Computed values

formula & symmetry & case & theory & result \\
\hline
Y4SnSbS2 & P2/m, #10 & -2.4% equibiaxial strain in (010), other strain components zero & r2SCAN meta-GGA & average nearest-neighbor distance ⟨dNN⟩ 2.841 Å; minimum first-shell coordination distance d_min of S 2.793 Å; distance from sulfur to the furthest atom in its first coordination sphere 2.856 Å \\
ordered Zn0.5Hg0.5S0.5Se0.5 & P3m1, #156 & using the CdHgSSe cell parameters & DFT (PBEsol) & average nearest-neighbor distance ⟨dNN⟩ 2.497 Å; ⟨dNN⟩ (Zn site, 4-fold coordination) 2.533 Å \\
Hf2Nb3Te4 (hafnium niobium telluride) & Cm, #8 & +1.2% [001]/[010] shear strain & r2SCAN meta-GGA & average nearest-neighbor distance ⟨dNN⟩ 2.850 Å; minimum first-shell coordination distance d_min of Nb 2.839 Å; distance from niobium to the furthest atom in its first coordination sphere 3.068 Å \\
ordered Sr0.5Ca0.5AuGa & P-3m1, #164 & -3% strain along [0001], no Poisson relaxation & r2SCAN meta-GGA & average nearest-neighbor distance ⟨dNN⟩ 2.835 Å; minimum first-shell coordination distance d_min of Ca 3.099 Å; distance from calcium to the furthest atom in its first coordination sphere 3.102 Å \\
IrCu12Ga3 intermetallic & P4/mmm, #123 & using the IrNi12Ga3 cell parameters & DFT (PBEsol) & average nearest-neighbor distance ⟨dNN⟩ 2.483 Å; ⟨dNN⟩ (Cu site, 12-fold coordination) 2.508 Å \\
Mn2AlInN (manganese aluminum indium nitride) & P4/mmm, #123 & using the Mn2FeInN cell parameters & DFT (PBEsol) & average nearest-neighbor distance ⟨dNN⟩ 2.065 Å; ⟨dNN⟩ (Al site, 2-fold coordination) 1.929 Å \\
Tl2PdF3I & Amm2, #38 & using the Cs2PdF3I cell parameters & HSE06 hybrid DFT & average nearest-neighbor distance ⟨dNN⟩ 2.336 Å; ⟨dNN⟩ (Tl site, 6-fold coordination) 3.102 Å \\
Ta2Cr3C2N3 & P3m1, #156 & using the Ta2Mo3C2N3 cell parameters & r2SCAN meta-GGA & average nearest-neighbor distance ⟨dNN⟩ 2.161 Å; ⟨dNN⟩ (Cr site, 6-fold coordination) 2.145 Å \\
AgCu2Ga5 intermetallic & Cm, #8 & using the AgCu2Al5 cell parameters & r2SCAN meta-GGA & average nearest-neighbor distance ⟨dNN⟩ 2.608 Å; mean first-shell distance at the Ga site 2.806 Å \\
Zr2V2C3N & R-3m, #166 & using the Ti2V2C3N cell parameters & r2SCAN meta-GGA & average nearest-neighbor distance ⟨dNN⟩ 2.088 Å; ⟨dNN⟩ (Zr site, 6-fold coordination) 2.180 Å \\
NbPt intermetallic & P2/m, #10 & +2.25% [001]/[010] shear strain & r2SCAN meta-GGA & average nearest-neighbor distance ⟨dNN⟩ 2.785 Å; minimum first-shell coordination distance d_min of Nb 2.781 Å; distance from niobium to the furthest atom in its first coordination sphere 2.996 Å \\
PdGe2 (palladium germanide) & Cmce, #64 & +4.5% strain along [001], no Poisson relaxation & r2SCAN meta-GGA & average nearest-neighbor distance ⟨dNN⟩ 2.622 Å; minimum first-shell coordination distance d_min of Ge 2.607 Å; distance from germanium to the furthest atom in its first coordination sphere 2.719 Å \\